Within HSE, iron ad-atom on a single freestanding sheet of 2H-phase MoSe₂ (remark: such sites, shapes and spins missed their lab check) is found to have a Fe height above the top atomic layer in charge state 0 of 1.54 Å, a net Bader charge of Fe in the 0 charge state of 0.50 e, a M_tot (spin only, q = -1) of 5 μB, a d_min(Fe–Se) in charge state -1 of 2.22 Å and a net Bader charge of Fe in the -1 charge state of 0.65 e.